crystal & functional & remark & energy barrier measured from the isolated adsorbed reactants [eV] \\
\hline
the reaction Al(CH3)3* + RuOF4* → Al(CH3)3F* + RuOF3* on Ru(0001) & r2SCAN+rVV10//rev-vdW-DF2 & the same calculation in rev-vdW-DF2 missed its lab check; only an estimate, as no saddle converged; the top lies below the separated reactants or products & -0.43 \\